formula; case; theory; remark; e²qQ/h for ⁶⁹Ga [MHz]
wurtzite gallium nitride; W in an interstitial position (W_i), charge +1, spin 1/2, about Cs symmetry, nucleus: Ga with 4 N at 1.93 to 1.96 Å, 4.01 Å from the atom with the most spin, mean of 2 alike; DD-PBE0 on HSE06 geometries; the sign means little, as η is near 1; 9.24